Compound	Functional	Remark	Grain boundary energy [J/m²]
Σ33 [1-10](225) symmetrical tilt grain boundary in body-centered cubic tantalum	PBEsol	the same calculation in r2SCAN missed its lab check; may depend on the cell's size	1.063